DFT results

monoclinic Mg2CrN3 (magnesium chromium nitride) (C2/c) was studied in r2SCAN, where its mean bond length between the Cr site and its 5 nearest neighbours equals 1.915 Å.